Simulation summary

Within HSE06 on r²SCAN geometries, an O atom (bonded to 2 In and 2 Zn; 2.65 Å from the defect) at interstitial H (charge -1; as H on metal; nearest metals Zn at 1.7 Å, Zn at 1.7 Å, Ga at 2.5 Å, Zn at 3.0 Å and Ga at 3.2 Å) in amorphous indium gallium zinc oxide with an atomic ratio of In:Ga:Zn = 1:1:2 (remark: such values missed their lab check; a learned potential made the glass; usually not the lowest form at this charge; the sign means little, as η is near 1) is found to have a quadrupole coupling C_Q of ¹⁷O of 2.28 MHz.
Within DFT-r2SCAN, an O atom (bonded to 1 In, 1 Ga and 2 Zn; 3.41 Å from the defect) at an O vacancy holding one H (charge +1; as H on metal; the missing O was bonded to 1 Ga and 2 Zn; nearest metals Ga at 1.9 Å, Zn at 2.0 Å, Zn at 2.3 Å, In at 3.0 Å and Ga at 3.4 Å) in amorphous In-Ga-Zn oxide (In:Ga:Zn = 5:1:3) (remark: such values missed their lab check; a learned potential made the glass) is found to have a quadrupole coupling C_Q of ¹⁷O of -4.46 MHz and a field-gradient asymmetry η of 0.64.
Within LAK on r²SCAN geometries, an O atom (neighbours Zn at 1.91 Å (which has 3 O), Ga at 1.91 Å (3 O), Zn at 1.92 Å (4 O), Zn at 2.11 Å (4 O); 2.74 Å from the defect) at an O vacancy (charge 0; the missing O was bonded to 1 In, 1 Ga and 1 Zn; nearest metals In at 1.4 Å, Ga at 1.4 Å, Zn at 2.6 Å, Zn at 3.4 Å and Zn at 3.5 Å) in a-InGaZnO4 at a low density of 5.24 g/cm³ (remark: such values missed their lab check; a learned potential made the glass) is found to have a quadrupole coupling C_Q of ¹⁷O of -1.87 MHz and a field-gradient asymmetry η of 0.74.
Within LAK on r²SCAN geometries, an O atom (bonded to 4 Zn at 1.99 to 2.13 Å) in In-Zn-O in the amorphous phase (In:Zn at. ratio 1:3) (defect-free, quenched sample 1) (remark: such values missed their lab check; a learned potential made the glass; the sign means little, as η is near 1) is found to have a quadrupole coupling C_Q of ¹⁷O of -2.57 MHz.